DFT results

compound; space group; system; functional; remark; result
TiCo₆Si₄; #187; -; LDA; -; density of states within about 0.4 eV of the Fermi energy 0.747 states/eV per atom
GaZn₂Rh; #123; neutral Zn-site vacancy, 32-atom cell, μ_i = μ_i(pure element); PBEsol; doubtful; defect formation energy 0.50 eV
TiCaGeO₅; #15; Ta dopant on a Ti site, site fraction 1/4; HSE06; doubtful: it includes the strain energy of another functional's geometry; energy of substitution 1.33 eV
AgCo₂Ru; #156; (112̄0) slab, 5.3-Å-thick slab; r2SCAN+rVV10; -; "density of states within about 0.2 eV of the Fermi energy 0.830 states/eV per atom; spin polarisation near the Fermi level -41.13 %; largest atomic spin magnetic moment 2.145 Bohr magnetons"
Al₃Rh; #194; Ni dopant on an Al site (3-fold site), site fraction 1/24; PBEsol; -; density of states within about 0.4 eV of the Fermi energy 0.224 states/eV per atom
Al2O3; P21/c; (001) surface, 5.0 Å film; HSE12s; -; ionization potential 8.38 eV
Tl₁₃Na₃K₈; #166; neutral antisite Na on the Tl sublattice (next to 5 K, 1 Na and 6 Tl), supercell size: 24 atoms; HSE06; -; density of states within about 0.4 eV of the Fermi energy 0.350 states/eV per atom
In₂BaTe₄; #97; (100) slab, 12.7-Å-thick slab; HSE06; -; computed VBM–CBM gap 2.04 eV
SrSnS3; Cmcm; -; HSE06; -; "computed maximum bandgap in the neighbourhood of the Fermi energy 1.111 eV; computed E_LUMO − E_HOMO 1.111 eV"
AgCoF4; Cmmm; (010) surface, 3.6 Å film; PBEsol+U; not the ground state; largest atomic spin magnetic moment 3.179 Bohr magnetons
Ti2Hf2MoC5; R-3m; -; HISS; -; density of states within about 0.4 eV of the Fermi energy 0.154 states/eV per atom
MgTi3O6; -; (11-20) film, about 8 Å thick (on the ordered crystal's own axes); HSE06; -; ionization potential 4.44 eV
FeAuZn; P4/nmm; (110) surface, 8.3 Å film; WC; -; "density of states within about 0.2 eV of the Fermi energy 0.675 states/eV per atom; spin polarisation near the Fermi level -43.62 %; largest atomic spin magnetic moment 2.503 Bohr magnetons"
AuSr₂; #58; (001) slab, 4.5-Å-thick slab; optB88-vdW; -; vacuum work function 2.95 eV
kesterite-type ZnCu₂GeTe₄; -; Pb dopant on a Ge site, site fraction 1/4; N12; -; "computed maximum bandgap in the neighbourhood of the Fermi energy 0.432 eV; computed E_LUMO − E_HOMO 0.000 eV"
GaIn₆Te₆Se; #8; -; PBEsol; -; "lattice parameter a 7.418 Å; cell length b 4.283 Å; cell length c 24.73 Å"
Cu₂Y₂Te; #187; Fe dopant on a Cu site (site 2 of 2), site fraction 1/12; r2SCAN; -; "lattice parameter a 4.120 Å; cell length c 7.900 Å; mean distance between the dopant and its 3 nearest neighbours 2.362 Å; per-atom volume change ΔV/V_0 0.253 %"
Ag₅MgCa₄; #123; Sn dopant on a Mg site, site fraction 1/4; rVV10; -; density of states within about 0.4 eV of the Fermi energy 0.548 states/eV per atom
BiNiAsO₅; #2; -; HSE06; -; "computed maximum bandgap in the neighbourhood of the Fermi energy 4.289 eV; computed E_LUMO − E_HOMO 4.289 eV; largest atomic spin magnetic moment 1.762 Bohr magnetons"
Y6In2C; Fm-3m; -; PBEsol; -; "ν (Hill average) 0.217; longitudinal wave velocity of the polycrystalline aggregate 4.612 km s⁻¹; v_t (polycrystal) 2.774 km s⁻¹; Debye temperature Θ_D from the average sound velocity 311.5 K"
Mg2CuAs2O8; P-1; neutral O vacancy (site 1 of 4), 26-atom cell; PBEsol; -; "computed maximum bandgap in the neighbourhood of the Fermi energy 1.657 eV; computed E_LUMO − E_HOMO 0.675 eV"
ZnMg₃O₄; #44; neutral antisite Mg on the Zn sublattice, 32-atom cell, μ_i = μ_i(pure element); r2SCAN; -; defect formation energy -2.65 eV
Cu₂Ge₃O₈; #12; (100) slab, 14.4-Å-thick slab; r2SCAN; not the ground state; magnetization M 0.15 μ_B/atom
TiGeTe6; C2/m; -; optB86b-vdW; doubtful: it includes the strain energy of another functional's geometry; formation enthalpy -0.31 eV per atom
Al₂CuPtTi₂; #187; Hf dopant on a Ti site, site fraction 1/16; r2SCAN; doubtful: the cells may differ in a second way, such as a distortion that only some of them made, so their differences needn't come from the stated change; density of states within about 0.4 eV of the Fermi energy 0.653 states/eV per atom
Pb₂CaO₂Cl₂; -; In dopant on a Pb site in a sheet, site fraction 1/10; PBEsol; -; "total spin moment m_s of the cell 1 Bohr magnetons; largest atomic spin magnetic moment 0.156 Bohr magnetons"
NiCo₂B; #5; C dopant on a B site, site fraction 1/8; PBEsol; -; "lattice parameter a 11.85 Å; cell length b 4.095 Å; cell length c 8.453 Å; mean distance between the dopant and its 9 nearest neighbours 2.123 Å; per-atom volume change ΔV/V_0 -0.348 %"
In₂Te; #63; -; r2SCAN; -; density of states within about 0.2 eV of the Fermi energy 0.350 states/eV per atom
Au₂Y₃Ge₄; #12; -; r2SCAN; -; "lattice parameter a 10.81 Å; cell length b 4.373 Å; cell length c 8.308 Å; ρ 8.240 g/cc; average nearest-neighbor distance 2.657 Å; β (conventional cell) 102.5 °"
Zn₅HgTe₆; #146; Ag dopant on a Zn site (site 1 of 3), site fraction 1/10; HSE06; -; "computed maximum bandgap in the neighbourhood of the Fermi energy 1.533 eV; computed E_LUMO − E_HOMO 0.000 eV"
Ga₄Se₃STe₂; #8; -; PET-MAD-S 1.6 (machine-learned potential); -; volume per atom 28.2 A^3/atom
magnesium oxide; -; Na dopant on a Mg site, site fraction 1/16; vdW-DF-C09; doubtful: it includes the strain energy of another functional's geometry; energy of substitution 4.53 eV